Simulation summary

| Compound | Space group | Method | Result |
|---|---|---|---|
| Co5Pt | P-62m, hexagonal | r2SCAN | unscreened plasma energy of free electrons 6.07 eV; least unscreened plasma energy over polarisations 5.93 eV; plasmonic quality −ε1/ε2 at 633 nm 0.31; sunlight absorbed by an opaque piece 31 %; daylight through a 10 nm film 12 %; width of hyperbolic range 0.00 eV |
| Ti3WMn2 | P4/mmm | r2SCAN | states at the Fermi level 1.06 per eV per atom |
| Sc7Zr | Pmm2, orthorhombic | r2SCAN | mean Bader charge (Zr) -2.51 e |
| WFe2Ir | I-4m2, tetragonal | r2SCAN | unscreened plasma energy of free electrons 4.45 eV; sunlight absorbed by an opaque piece 40 %; daylight through a 10 nm film 14 %; width of hyperbolic range 0.00 eV; mean interband ε2 from 800 to 2500 nm 40 |